Simulation summary

At the r2SCAN+U level, fresnoite-type Rb₂V₃O₈ shows a specific isochoric heat capacity c_v at T = 298 K of 0.542 J/g·K.
According to r2SCAN meta-GGA, BaSi₇N₁₀ in Pc, monoclinic has a specific isochoric heat capacity c_v at T = 298 K of 0.533 J/g·K.
At the r2SCAN meta-GGA level, La(H2PO2)3 in P-1 shows a specific isochoric heat capacity c_v at T = 298 K of 0.621 J/g·K.
At the r2SCAN+rVV10 level, Ba₃B₂Se₆ in C2/m, monoclinic shows a specific isochoric heat capacity c_v at T = 298 K of 0.269 J/g·K.
According to r2SCAN+rVV10, CsGdCdTe₃ in Cmcm, orthorhombic has a specific isochoric heat capacity c_v at T = 298 K of 0.187 J/g·K.
According to r2SCAN+rVV10, HfTiS₆ in Pm, monoclinic has a specific isochoric heat capacity c_v at T = 298 K of 0.418 J/g·K.
At the r2SCAN meta-GGA level, GdB3O6 in C2/c shows a specific isochoric heat capacity c_v at T = 298 K of 0.494 J/g·K.
According to r2SCAN+rVV10, Ag₃NbTe₂S₂ in Cmm2, orthorhombic has a specific isochoric heat capacity c_v at T = 298 K of 0.255 J/g·K.
At the r2SCAN+U level, cerium oxychloride in P4/nmm, tetragonal shows a specific isochoric heat capacity c_v at T = 298 K of 0.347 J/g·K.
At the r2SCAN+rVV10 level, elpasolite cesium sodium indium chloride shows a specific isochoric heat capacity c_v at T = 298 K of 0.388 J/g·K.
At the r2SCAN+rVV10 level, NaCdSb in Pnma shows a specific isochoric heat capacity c_v at T = 298 K of 0.284 J/g·K.
According to r2SCAN meta-GGA, Cu2FeSiSe4 in I-42m has a specific isochoric heat capacity c_v at T = 298 K of 0.352 J/g·K.
According to r2SCAN+rVV10, BaCaMgAsP in Cmc2₁, orthorhombic has a specific isochoric heat capacity c_v at T = 298 K of 0.379 J/g·K.
According to r2SCAN meta-GGA, wurtzite-derived manganese germanium nitride has a specific isochoric heat capacity c_v at T = 298 K of 0.462 J/g·K.
According to r2SCAN meta-GGA, Cu₄TiSe₄ in I4̄2m, tetragonal has a specific isochoric heat capacity c_v at T = 298 K of 0.343 J/g·K.
According to r2SCAN meta-GGA, HP-KB3O5 in C2/c has a specific isochoric heat capacity c_v at T = 298 K of 0.789 J/g·K.
At the r2SCAN meta-GGA level, Tl₂Te₃O₇ in P1̄, triclinic shows a specific isochoric heat capacity c_v at T = 298 K of 0.273 J/g·K.
According to r2SCAN meta-GGA, RbEu(SO4)2 in C2/c has a specific isochoric heat capacity c_v at T = 298 K of 0.468 J/g·K.
According to r2SCAN meta-GGA, LiB₁₃C₂ in Imma, orthorhombic has a specific isochoric heat capacity c_v at T = 298 K of 1.04 J/g·K.
At the r2SCAN meta-GGA level, SnV₄O₁₂ in C2, monoclinic shows a specific isochoric heat capacity c_v at T = 298 K of 0.587 J/g·K.
According to r2SCAN meta-GGA, Ga₄Al₂O₉ in P3̄c1, trigonal has a specific isochoric heat capacity c_v at T = 298 K of 0.552 J/g·K.
According to r2SCAN+rVV10, Ga4GeSb2Te in I-42m has a specific isochoric heat capacity c_v at T = 298 K of 0.262 J/g·K.
According to r2SCAN meta-GGA, barium selenate in P2₁/c, monoclinic has a specific isochoric heat capacity c_v at T = 298 K of 0.404 J/g·K.
At the r2SCAN meta-GGA level, Cs₂AgF₄ in Cmce, orthorhombic shows a specific isochoric heat capacity c_v at T = 298 K of 0.363 J/g·K.
According to r2SCAN+rVV10, manganese bismuth selenide in C2/m, monoclinic has a specific isochoric heat capacity c_v at T = 298 K of 0.215 J/g·K.
At the r2SCAN+U level, KMnPO₃F₃ in P2₁/c, monoclinic shows a specific isochoric heat capacity c_v at T = 298 K of 0.721 J/g·K.
At the r2SCAN+rVV10 level, TiCl4 in P21/c shows a specific isochoric heat capacity c_v at T = 298 K of 0.590 J/g·K.
At the r2SCAN meta-GGA level, Y(CH₃ON)₂(HCO₂)₃ in C2, monoclinic shows a specific isochoric heat capacity c_v at T = 298 K of 0.957 J/g·K.
At the r2SCAN+rVV10 level, cesium dichloroiodide in R3̄m, rhombohedral shows a specific isochoric heat capacity c_v at T = 298 K of 0.293 J/g·K.
According to r2SCAN meta-GGA, wurtz-stannite Ag₂ZnSiS₄ has a specific isochoric heat capacity c_v at T = 298 K of 0.405 J/g·K.
According to r2SCAN meta-GGA, Cs2H2P2O7 in C2/c has a specific isochoric heat capacity c_v at T = 298 K of 0.447 J/g·K.
At the r2SCAN meta-GGA level, TlBa₂(OH)₇ in C2/c, monoclinic shows a specific isochoric heat capacity c_v at T = 298 K of 0.453 J/g·K.